formula; space group; system; theory; remark; result
Ir₂Pd₂GeSi₃; Pm; -; PBEsol; -; formation energy -0.63 eV per atom
RuWC₂; P3m1; -; PBE; -; formation energy 0.53 eV per atom
Ti₂Ni; Fd3̄m; -; r2SCAN; -; density of states within about 0.4 eV of the Fermi level 1.299 states/eV per atom
GdNi₃B; Pm3̄m; -; PBEsol; -; "density 9.013 g/cm³; mean distance to the nearest neighbour 2.159 Å; lattice constant a 3.988 Å; mean distance from the Ni site to its 2 nearest neighbours 1.994 Å"
LuAl₅; P6/mmm; -; MACE-MPA-0 (machine-learned potential); -; formation energy -0.11 eV per atom
ScNbSb₂Cl₂; P6̄m2; -; PBE; doubtful: it includes the strain energy of another functional's geometry; formation energy -0.59 eV per atom
Sc2GeSiO7; Cm; -; rigid-ion Morse (force field); -; volume 12.1 Å³ per atom
HgZnCl₄; -; two-dimensional crystal; PBE; -; electron affinity 4.90 eV
GeSiCSn; Pmm2; -; PET-OMat-S (machine-learned potential); -; volume 18.8 Å³ per atom
In₂AlAs₃; P3m1; -; r2SCAN; -; calculated smallest direct gap 0.686 eV
Ba₂LaSbO₆; R3̄; -; PBEsol; -; "lattice constant a 6.114 Å; lattice constant c 14.73 Å; density 6.595 g/cm³; mean distance to the nearest neighbour 2.186 Å"
Ti₇NiSi₈; Cm; under biaxial strain of +1.6% in the (100) plane; PBEsol; -; "density of states within about 0.4 eV of the Fermi level 0.523 states/eV per atom; energy relative to the unstrained cell 5.736 meV/atom; mean in-plane stress, positive in tension 4.125 GPa"